When tetragonal SnO₂ (P42/mnm) with 4.17% of the Sn atoms replaced by V (1.1×10²¹ cm⁻³) (non-SOC calculation, ordered array of neutral impurities, host at its undoped r2SCAN lattice constants) is calculated with r2SCAN (remark: not checked against measurements), the mean energy of the second-lowest majority-spin V d level in the conduction band relative to the VBM is 3.99 eV, the bottom of the second-lowest majority-spin V d level in the conduction band above the valence band edge is 3.71 eV, the E_top of the second-lowest majority-spin V d conduction-band level − E_VBM is 4.14 eV, the occupation of the second-lowest V-d state within the conduction band (majority-spin channel) is 0.0 % and the localisation on V of the next-to-lowest majority-spin V d level in the conduction band is 47 %.

We ran HSE06 on r²SCAN geometries on V-substituted ZnO (P63mc, Zn-site dopant fraction 6.25%, dopant concentration 2.6×10²¹ cm⁻³) (non-SOC calculation, ordered array of neutral impurities, host at its undoped r2SCAN lattice constants) (remark: not checked against measurements) and found that its mean energy of the second-lowest majority-spin V d level in the conduction band relative to the VBM is 5.25 eV, its bottom of the second-lowest majority-spin V d level in the conduction band above the valence band edge is 5.05 eV, its E_top of the second-lowest majority-spin V d conduction-band level − E_VBM is 5.81 eV, its occupation of the second-lowest V-d state within the conduction band (majority-spin channel) is 0.0 % and its localisation on V of the next-to-lowest majority-spin V d level in the conduction band is 73 %.

When vanadium-doped R3m InGaZnO₄ with a dopant concentration of 1.4×10²¹ cm⁻³ (11.1% of the indium sites) (gallium and zinc occupying different crystal layers, neutral dopant superlattice, r2SCAN cell parameters of the undoped host, site symmetry m (Cs), SOC excluded) is calculated with TASK on r²SCAN geometries (remark: not checked against measurements; another form is close in energy, and other methods may prefer it; the relaxation didn't fully converge), the mean energy of the second-lowest majority-spin V d level in the conduction band relative to the VBM is 5.13 eV, the bottom of the second-lowest majority-spin V d level in the conduction band above the valence band edge is 4.92 eV, the E_top of the second-lowest majority-spin V d conduction-band level − E_VBM is 5.29 eV, the occupation of the second-lowest V-d state within the conduction band (majority-spin channel) is 0.0 % and the localisation on V of the next-to-lowest majority-spin V d level in the conduction band is 63 %.